First-principles data

With harmonic transition-state theory on r2SCAN+rVV10//rev-vdW-DF2, we obtain for the formation of Mo(NH)F* and HF* from Mo(HF)(NH)F* on the Mo/N-terminated (001) facet of β-phase Mo2N (remark: the same calculation in rev-vdW-DF2 missed its lab check on barriers) a log10 k_fwd (s⁻¹) at 200 °C of 9.6, a log10 k_fwd (s⁻¹) at 300 °C of 10.3, a log10 k_fwd (s⁻¹) at 400 °C of 10.7 and a log10 k_b (s⁻¹ per site, unit coverages) at 300 °C of 9.6.
With harmonic transition-state theory on rev-vdW-DF2, we obtain for the reaction SiH2Cl* → SiH2* + Cl* on Mo/Si-terminated tetragonal MoSi2(110) (remark: this method missed its lab check on barriers) a log10 k_fwd (s⁻¹) at 200 °C of 11.7, a log10 k_fwd (s⁻¹) at 300 °C of 11.8, a log10 k_fwd (s⁻¹) at 400 °C of 11.9 and a log10 k_b (s⁻¹ per site, unit coverages) at 300 °C of 7.1.